DFT results

With LDA, we obtain for a free-standing 2D crystal of NbSeTe (remark: doubtful) a work function of 5.31 eV.
Calculations on a free-standing 2D crystal of Mn2SSe2 (bilayer, parallel stacking, Se over Se) with SOGGA yield a work function of 5.26 eV.
With HSEsol, we obtain for a free-standing 2D crystal of CoSe (two monolayers stacked with a 180° twist, selenium above cobalt) (remark: doubtful) a work function of 4.69 eV.
Calculations on a sheet of SnAsSe3 (two layers, turned 180°, Se over a deeper Se) with rev-vdW-DF2 yield a work function of 5.32 eV.
Calculations on a free-standing 2D crystal of HfBiTe (bilayer, 0° twist, Te atop Hf) with N12-SX (remark: doubtful) yield a work function of 4.45 eV.
With HSE06+D3(BJ), we obtain for a free-standing 2D crystal of Ni2AsSe2 (two monolayers stacked with a 180° twist, selenium above arsenic) a work function of 5.49 eV.
Calculations on a free-standing 2D crystal of TaS2 (2L, θ = 180°, S atop S) with r²SCAN yield a work function of 6.09 eV.
With LDA, we obtain for a sheet of GeSb2Se4 (two layers, parallel, Se over Se) (remark: doubtful: the k-mesh, or the interpolation on it, may be too coarse) a work function of 5.72 eV.